Calculated properties

We ran PBEsol on monoclinic tin silicide (SnSi11) in Cm (-1.5% biaxial strain in the (001) plane) and found that its V/N is 21 Å³/atom. We ran SevenNet-l3i5 (machine-learned potential) on rhombohedral TiHfCSi in R3m and found that its V/N is 14 Å³/atom.